Formula	Case	Method	Shortest bond from adsorbate Ru to surface Ru [Å]	Shortest bond from adsorbate C to surface Ru [Å]	Longest Ru-C bond length within the adsorbate [Å]	Longest C-C bond length within the adsorbate [Å]
Ru(CH2CHCHCH2)(PhEt) adsorbed on Ru(0001) precovered with 3.8 NH per nm²	1.59 nm² cell, PhEt: ethylbenzene	rev-vdW-DF2	2.51	2.19	2.25	1.52